Simulation summary

With PBEsol on rescaled r²SCAN geometries, we obtain for the F-H complex (off-center substitutional F at the Al site, interstitial H) in cubic aluminium (Fm3̄m) (108-site supercell, F–H distance 2.56 Å, no shared host neighbors, F coordinated by 3 Al and H by 3 Al) (remark: not checked against measurements; takes r2SCAN's k-mesh correction, which is too large for this functional; may include binding to the vacancy beside F; the interaction reaches far, so further shells and periodic images may matter) a binding energy (positive if they attract) of 0.371 eV.
With r2SCAN meta-GGA, we obtain for a pair of substitutional fluorine atoms on the Cu sublattice of cubic copper (Fm3̄m) (108-site supercell, 2.45 Å apart, on lattice sites 2.53 Å apart, sharing no host neighbours) (remark: this method missed its lab check on indium's pairs in Cu and Ag) a binding energy (positive if they attract) of 0.592 eV.
With HSE06+rVV10 on r²SCAN+rVV10 geometries, we obtain for Cu adatom on a free-standing 1H-MoS₂ monolayer with a V_S2 column vacancy (top and bottom S of the same column missing) (remark: the same calculation in r2SCAN+rVV10 missed its lab check) a binding energy (at its deepest site, against the free atom, positive if bound) of 2.97 eV, an energy relative to the free atom (at the transition state for passing through) of 0.35 eV, an energy relative to an adatom on the pristine sheet (at its deepest site) of -1.60 eV and an energy relative to an adatom on the pristine sheet (at the transition state for passing through) of 1.72 eV.
Calculations on single Ag atom on suspended single-layer InSe with one V_Se in the top face with r²SCAN+rVV10 (remark: this method missed its lab check) yield a binding energy (at its deepest site, against the free atom, positive if bound) of 2.10 eV, an energy relative to the free atom (at the transition state for passing through) of -0.77 eV, an energy relative to bulk Ag (at its deepest site) of 1.06 eV, an energy relative to bulk Ag (at the transition state for passing through) of 2.39 eV, an energy relative to an adatom on the pristine sheet (at its deepest site) of -1.23 eV and an energy relative to an adatom on the pristine sheet (at the transition state for passing through) of 0.09 eV.